{"formula": "Rh2TaGa", "sg": "I4/mmm", "xc": "DFT-r2SCAN", "interband ε2 (0.5 eV)": 42, "interband ε2 (0.75 eV)": 33, "interband ε2 (1 eV)": 26, "interband ε2 (1.25 eV)": 20, "interband ε2 (1.5 eV)": 20, "interband ε2 (2 eV)": 22}
{"formula": "Ni2Mg5Y", "sg": "Immm", "xc": "DFT-r2SCAN", "interband ε2 (3 eV)": 7.6, "interband ε2 (5 eV)": 3.5}
{"formula": "CuMg3Y4", "sg": "P4/mmm", "xc": "DFT-r2SCAN", "interband ε2 (3 eV)": 9.9, "interband ε2 (5 eV)": 5.9}
{"formula": "Mg14ZnAl", "sg": "Amm2", "xc": "DFT-r2SCAN", "interband ε2 (0.5 eV)": 158, "interband ε2 (0.75 eV)": 129, "interband ε2 (1 eV)": 77, "interband ε2 (1.25 eV)": 51, "interband ε2 (1.5 eV)": 28, "interband ε2 (2 eV)": 10}